Calculated properties

MoO2F2(ads) on Zn-precovered Mo(110) with an Zn areal density of 14.3 × 10^14 cm⁻², 1.12 nm² cell by optB88-vdW//rev-vdW-DF2 (remark: the same calculation in rev-vdW-DF2 missed its lab check on clean surfaces; it may split as it lands) -> coverage-induced change in adsorption energy from the clean surface (positive if weaker) 2.84 eV